{"formula": "VSe", "sg": "P-6m2", "xc": "r²SCAN", "lowest Γ-point phonon frequency excluding acoustic modes (imaginary reported as negative) [cm⁻¹]": 292.1}
{"formula": "MgSc2ZrO", "sg": "P4/mmm", "xc": "r²SCAN", "lowest Γ-point phonon frequency excluding acoustic modes (imaginary reported as negative) [cm⁻¹]": 192.8, "phonon resistivity ρ_ph perpendicular to c at room temperature [μΩ cm]": 35.48, "c-axis electron-phonon resistivity at room temperature [μΩ cm]": 31.94, "total EPC strength λ": 0.434, "electron mean free path λ (300 K) [nm]": 5.324}
{"formula": "COS", "sg": "R3m, #160", "case": "P = 4.5 GPa", "xc": "r²SCAN+D3(BJ)", "lowest Γ-point phonon frequency excluding acoustic modes (imaginary reported as negative) [cm⁻¹]": 173.8}
{"formula": "La2MgSiO6", "sg": "I4/m, #87", "xc": "HSE", "lowest Γ-point phonon frequency excluding acoustic modes (imaginary reported as negative) [cm⁻¹]": -46.35}